Calculated properties

When Fe on the Ga site in gallium(III) arsenide (GaAs) (P3m1) (1-in-18 replacement) is calculated with PBEsol (remark: doubtful), the substitution energy E<sub>sub</sub> is 1.84 eV. When Cu on the Au site in A15 Nb<sub>3</sub>Au (1-in-8 replacement) is calculated with LDA (remark: doubtful: it includes the strain energy of another functional's geometry), the substitution energy E<sub>sub</sub> is 0.77 eV. When Ge on the Al site (next to 3 Al and 11 Li) in Li<sub>5</sub>Al<sub>4</sub> (C2/m) (1-in-32 replacement) is calculated with PET-MAD-S 1.6 (machine-learned potential), the substitution energy E<sub>sub</sub> is -0.39 eV. When F substituting for O (next to 1 Ga) in Sc2InGaO6 (Cm) (1 in 18) is calculated with SevenNet-l3i5 (machine-learned potential), the substitution energy E<sub>sub</sub> is -0.37 eV.